First-principles data

r²SCAN+D3(BJ) gives the neutral Li interstitial (Liᵢ) in VSn₄S₅Se₅ (#156) (45-atom simulation cell, with respect to the elemental phases) (remark: doubtful: it includes the strain energy of another functional's geometry) a formation enthalpy of -1.86 eV.
PET-MAD-S 1.6 (machine-learned potential) predicts that a neutral Zr-site vacancy (VZr) (site 2 of 2) in Hf₃Zr₄N₇ (#146) (28-atom simulation cell, with respect to the elemental phases) has a formation enthalpy of 2.06 eV.
DFT (PBEsol) gives the neutral B interstitial (Bᵢ) in Zr₃Ti₃Ge₂P (#189) (27-atom simulation cell, with respect to the elemental phases) a formation enthalpy of 1.10 eV.
SG4 predicts that a neutral native Pt interstitial (Ptᵢ) in Pt₅AlSn (#123) (28-atom simulation cell, with respect to the elemental phases) has a formation enthalpy of 0.12 eV.
optB88-vdW gives a neutral native La interstitial (Laᵢ) in La₉In₃N₂ (#164) (28-atom simulation cell, with respect to the elemental phases) (remark: doubtful: it includes the strain energy of another functional's geometry) a formation enthalpy of 3.12 eV.
r2SCAN meta-GGA predicts that a neutral N interstitial in TaW (P-1) (32-atom cell, W-rich) has a formation enthalpy of -2.03 eV.
DFT (PBEsol) predicts that a neutral Ge interstitial in La8GeSe4S3 (R-3m) (32-atom cell, from the pure elements) has a formation enthalpy of 2.36 eV.
DFT (PBEsol) gives a neutral Zr-site vacancy (VZr) (12-fold site) in Zr₃Co₄Ge₂Si₂ (#71) (33-atom simulation cell, with respect to the elemental phases) a formation enthalpy of 4.50 eV.
MACE-MPA-0 (machine-learned potential) gives a neutral In-on-S antisite in Sc3InS (Pm-3m) (40-atom cell, from the pure elements) a formation enthalpy of 7.22 eV.
r2SCAN meta-GGA predicts that a neutral native N interstitial (Nᵢ) in HfGe₂Si₃N₈ (#166) (28-atom simulation cell, with respect to the elemental phases) (remark: doubtful: two programs disagree under PBEsol) has a formation enthalpy of 3.19 eV.
r²SCAN+D3(BJ) gives a neutral K-site vacancy (VK) in KTaO₃ (#65) (30-atom simulation cell, with respect to the elemental phases) a formation enthalpy of 4.77 eV.
MS0 gives neutral antisite Cd on the Hg sublattice (CdHg) in Cd₃HgS₃Se (#38) (32-atom simulation cell, with respect to the elemental phases) (remark: doubtful: it includes the strain energy of another functional's geometry) a formation enthalpy of -1.05 eV.
r2SCAN meta-GGA predicts that a neutral Cs-site vacancy (VCs) in double perovskite Cs₂NaBiF₆ (30-atom simulation cell, with respect to the elemental phases) has a formation enthalpy of 5.53 eV.
HSE06 hybrid DFT gives a neutral Y vacancy (next to 8 Cu and 4 Si) in Y2Cu3Si (Fmmm) (36-atom cell, from the pure elements) (remark: doubtful: it includes the strain energy of another functional's geometry) a formation enthalpy of 3.74 eV.
SevenNet-0+D3(BJ) (machine-learned potential) predicts that a neutral Bi-site vacancy (VBi) in CaBi₂O₆ (#162) (27-atom simulation cell, with respect to the elemental phases) has a formation enthalpy of 6.49 eV.
HSE06 hybrid DFT gives a neutral P-on-As antisite in Sr3Ca3As4P2 (P-62m) (36-atom cell, from the pure elements) a formation enthalpy of 0.08 eV.